Simulation summary

Task: estimate the r²SCAN+rVV10 result for C<sub>3</sub>H<sub>8</sub>ON<sub>2</sub> (space group Fdd2).
Answer: elastic stiffness C44 0.1 GPa, elastic stiffness C55 1.2 GPa and elastic stiffness C66 0.0 GPa

Q: What does r²SCAN+U give for manganese metavanadate (MnV<sub>2</sub>O<sub>6</sub>) (space group C2/c)?
A: The elastic stiffness C44 is 22.3 GPa, the elastic stiffness C55 is 28.0 GPa, the elastic stiffness C66 is 39.9 GPa, the elastic stiffness C15 is -2.5 GPa, the elastic stiffness C25 is -5.5 GPa and the elastic stiffness C35 is -1.8 GPa.

Q: What does r²SCAN+rVV10 give for C16H20Co3N14O12 (space group P-1)?
A: The elastic stiffness C11 is 27.9 GPa, the elastic stiffness C12 is 18.7 GPa, the elastic stiffness C13 is 15.3 GPa, the elastic stiffness C22 is 54.6 GPa, the elastic stiffness C23 is 13.1 GPa and the elastic stiffness C33 is 50.5 GPa.

Task: estimate the r2SCAN result for Hf<sub>4</sub>Ge<sub>2</sub>CN (space group P-3m1).
Answer: elastic stiffness C11 276 GPa, elastic stiffness C12 98.5 GPa, elastic stiffness C13 129 GPa, elastic stiffness C33 293 GPa, elastic stiffness C44 126 GPa and elastic stiffness C14 0.6 GPa

Task: estimate the r2SCAN result for Dy2Ir3Ge5 (space group Ibam).
Answer: elastic stiffness C11 235 GPa, elastic stiffness C12 126 GPa, elastic stiffness C13 120 GPa, elastic stiffness C22 261 GPa, elastic stiffness C23 111 GPa and elastic stiffness C33 199 GPa

Task: estimate the r2SCAN result for Ti<sub>3</sub>NbFe<sub>4</sub> (space group P4/mmm).
Answer: elastic stiffness C11 209 GPa, elastic stiffness C12 63.3 GPa, elastic stiffness C13 57.4 GPa, elastic stiffness C33 222 GPa, elastic stiffness C44 55.2 GPa and elastic stiffness C66 56.5 GPa

Task: estimate the r2SCAN result for CaMgSn<sub>6</sub> (space group P4/mmm).
Answer: elastic stiffness C11 65.7 GPa, elastic stiffness C12 42.0 GPa, elastic stiffness C13 40.1 GPa, elastic stiffness C33 69.2 GPa, elastic stiffness C44 12.0 GPa and elastic stiffness C66 21.1 GPa

Task: estimate the r2SCAN result for Rh<sub>3</sub>Zn<sub>2</sub>In<sub>2</sub> (space group C2/m).
Answer: elastic stiffness C11 224 GPa, elastic stiffness C12 111 GPa, elastic stiffness C13 74.8 GPa, elastic stiffness C22 256 GPa, elastic stiffness C23 98.1 GPa and elastic stiffness C33 183 GPa